First-principles data

Compound  Space group  System  Method  m_Sb at the TS [μB]  Defect relaxation volume in the saddle-point configuration [Å³]  Shortest Sb-Ti interatomic distance at the saddle point [angstrom]
Ti  P6₃/mmc  Sb diffusing by the vacancy mechanism, occupying the Ti lattice site, associated with a missing Ti atom  DFT (r2SCAN)  0  -2.3  2.68